First-principles data

r2SCAN-D4//ωB97X-D3(BJ) run on gas-phase dissociative ionization e⁻ + IrCp(py) → IrCp + pyridine⁺ + 2 e⁻, py: pyridine (remark: not checked against measurements) finished: 0 K thermochemical threshold energy = 12.35 eV
r2SCAN on HSE06 geometries run on InGaZnO4 (P2/m), Rh on Ga's site, Ga and Zn ordered in rows, charge +1, spin 1/2, about Cs symmetry, nucleus: Ga with 4 O at 1.88 to 1.91 Å, 3.15 Å from the atom with the most spin finished: Voronoi spin population of the atom = -0.002 electrons
HSE06 (relaxed in HSE06) + transition-state theory with r2SCAN prefactors run on amorphous indium gallium zinc oxide (In:Ga:Zn = 1:1:2 in atomic ratio) with interstitial hydrogen, S8 (162-atom structural model) (remark: a learned potential made the glass; the activation energy is too high, to judge by measurements) finished: Ea from an Arrhenius fit of the defect diffusivity over 100–400 °C, charge state +1 = 1.04 eV, log10 of the frequency factor D0 for diffusion in cm²/s, charge +1, 100–400 °C = -2.1
ωB97X-D3(BJ) run on gaseous SiHBr3⁺, doublet, cation of: tribromosilane finished: Si–H distance = 1.461 Å, shortest center-to-ligand Si-Br distance = 2.123 Å, longest Si(center)–Br(ligand) distance = 2.244 Å, smallest angle subtended at silicon by two bonded bromine atoms = 80 °, θ_max(Br–Si–Br) = 115 °, smallest ∠(Br–Si–H) = 112 °
RPBE//r2SCAN+rVV10 run on (2×1)-reconstructed Si(100) carrying one H on every dimer atom and 1.7 adsorbed HF/nm², removal of one surface atom as SiF2(g), A = 1.18 nm² per surface cell (remark: not checked against measurements; a rebuilt layer, which a real surface needn't reach; an upper bound) finished: lowest-energy removal cost among the sites examined, any ligands taken off the surface = 2.35 eV
GGA-PBEsol run on fcc Ir Σ11 (113)[1-10] symmetric tilt grain boundary containing P solute, 0.86 nm² per solute atom (remark: only its sign in r2SCAN was checked against measurements) finished: ΔW_sep per solute atom (Rice-Wang), solute at the most stable site of either fracture surface, negative for embrittlement = -2.90 eV
GGA-PBEsol run on asymmetric 35.4° grain boundary (1 -4 1)/(-11 -4 5) (Σ27) in bcc W (remark: not checked against measurements) finished: grain boundary formation energy = 2.71 J m⁻²
r²SCAN run on WSi2 (C11b), (115)[1-10] symmetric tilt grain boundary finished: radius of the largest sphere that contains no nucleus = 2.08 Å
r2SCAN-D4//ωB97X-D3(BJ) run on the gas-phase dissociative ionization e⁻ + As(NCO)3 → As(NCO)2 + NCO⁺ + 2 e⁻ (remark: not checked against measurements) finished: 0 K thermochemical threshold energy = 14.88 eV
GGA-PBEsol run on hexagonal tantalum(III) nitride (P-6m2), Si randomly substituted for Ta, 5.9 defects per 100 lattice sites, i.e. 12% of the Ta sublattice finished: DOS at EF = 0.14 states/(eV atom)
GGA-PBEsol run on Ru (P63/mmc), adsorbed atomic C on the (0001) surface, unreconstructed, with the B step (close-packed, with a triangular microfacet), on the vicinal (01-19) surface with terraces 10.5 Å wide on average, between A and B steps in turn, one C per 8.1 Å of step, with C at the step, in an hcp hollow, bonded to 1 Ru of the step's edge and 2 Ru of the terrace (remark: converged only to about 0.04 eV) finished: work function change relative to the clean surface = 0.10 eV
transition-state theory on optB88-vdW//r2SCAN+rVV10 run on a-HfO2 with a surface OH coverage of 6.7 per nm², reaction O-H* + HfCp(NMe2)3 → O-Hf(C5H5)(NMe2)2* + HNMe2 (HfCp(NMe2)3 = (cyclopentadienyl)tris(dimethylamido)hafnium) at a full inhibitor layer of hexafluoroacetylacetone (enol) (bound by Hhfac + OH* → C5HO2F6* + H2O; 2.5 per nm²), 10 Pa gas pressure, 1.19 nm² cell (remark: not checked against measurements; from a constrained structure, not a true saddle; one patch of a glass that a learned potential made; with estimated vibrations) finished: common logarithm of the forward reaction rate coefficient (per second, from the adsorbed state) at 250 °C = -37.8
r²SCAN run on amorphous Ga2O3, 19 O atoms (those within 4 Å of the defect) at an O vacancy holding one H (charge -1; as H on metal; the missing O was bonded to 4 Ga; nearest metals Ga at 1.2 Å, Ga at 1.5 Å, Ga at 3.2 Å, Ga at 3.4 Å and Ga at 3.4 Å) (remark: not checked against measurements; a learned potential made the glass; metals trap two of the electrons, and in HSE06 such forms are almost never as stable as charge +1; without the cell's charged background, about 0.2 eV higher per unit of positive charge) finished: mean O 1s binding energy shift in the initial-state approximation, relative to the same atoms without the defect = -0.07 eV
transition-state theory on r2SCAN+rVV10 run on amorphous-phase Al2SiO5, reaction Si-O + NH3 → Si-NH2 + H-O of one molecule with one Si-O bond, at a representative 1.66 Å Si–O bond, with the attacked Si coordinated by 4 O, and the leaving O by 1 Si and 2 Al at 106° and 116° to that bond (remark: not checked against measurements; a learned potential made the glass; other bonds change too; the search is unsure in glasses with a metal; the attacked bond doesn't fully break; no tunnelling or back reaction) finished: log10(r/s⁻¹) for the per-bond rate r at 400 °C and an equilibrium gas pressure of 1 bar = -11.0, log10(r/s⁻¹) for the per-bond rate r at 900 °C and an equilibrium gas pressure of 1 bar = -4.2
GGA-PBEsol run on sulfur substituting for nickel at the Σ9 (221)[1-10] symmetric tilt grain boundary in CsCl-type NiAl, 0.74 nm² per solute atom (remark: not checked against measurements; the cut leaves faces that lie above the crystal's plain ones) finished: ΔW_sep per solute atom (Rice-Wang), solute at the most stable site of either fracture surface, negative for embrittlement = -3.13 eV
r2SCAN ΔSCF on r2SCAN+rVV10 geometries run on α-quartz SiO2(0001) with 9.7 F per nm², surface O atom (bonded to 2 Si; 2.4 Å below the surface's top heavy atom; one of 7 alike) (remark: its lab check passed, but had no case like this) finished: O 1s binding energy (referenced to the vacuum level, calibrated to one measured line) = 539.33 eV, O 1s CLS relative to the substrate component = 0.33 eV, initial-state term of ΔEB(O 1s) relative to the substrate line = 0.08 eV, screening component of the substrate-referenced oxygen 1s binding-energy shift = 0.25 eV